{"formula": "AlAs", "sg": "F-43m", "case": "in tension along [221], other stresses relaxed", "xc": "RPBE", "remark": "not checked against measurements", "engineering tensile strain at the peak stress [%]": 19}